Calculated properties

rev-vdW-DF2 gives the reaction Ru(CH2CHCHCH2)(PhEt)* → Ru(CH2CHCHCH)(PhEt)* + H* on Ru(0001) precovered with 7.5 H per nm² (1.59 nm² cell, PhEt: ethylbenzene) (remark: the barrier may be far too high, as the path may not begin at the reactant's lowest pose) a stretched C-H bond length in the TS geometry (bond breaking) of 1.55 Å, a modulus of the imaginary harmonic frequency of the transition structure on a rigid slab of 797 1/cm, a Q_ads^TS (Bader, net) of -0.47 e and a zero-point energy contribution to the forward activation barrier of -0.20 eV.